Calculated properties

crystal & space group & case & measured & theory & result \\
\hline
Zn3P2 & No. 224 & - & Zn3P2 (P42/nmc): density 4.485 g/cm³ (300 K, pycnometry) & DFT (PBEsol) & cell length a 5.620 angstrom; D_calc 4.828 g/cm³; avg. NN distance rNN 2.434 angstrom \\
Ge2BiSb3Te8 & No. 6 & (001) in-plane biaxial strain of -2.4% & - & rev-vdW-DF2 & cell length a 7.271 angstrom; cell parameter along the b axis 4.199 angstrom; cell length c 14.35 angstrom; D_calc 6.693 g/cm³; avg. NN distance rNN 2.965 angstrom; minimum distance from Te to its nearest neighbors 2.818 angstrom \\